1. Al<sub>3</sub>Ga<sub>2</sub>P<sub>5</sub> in I-4m2, tetragonal, at p = 1.5 GPa: SCAN calculated band gap 1.82 eV